Computed values

r2SCAN predicts that Cu substituting for Ni at the Σ5 (210)[001] symmetric tilt grain boundary in CsCl-type NiAl (most stable site, one solute atom per 0.73 nm²) has a shortest Cu-Ni distance from the solute of 2.45 angstrom, a shortest Cu-Al distance from the solute of 2.45 angstrom, a Q_Bader(Cu solute) of -1.12 e and a Voronoi atomic volume of segregated Cu of 12.5 Å^3.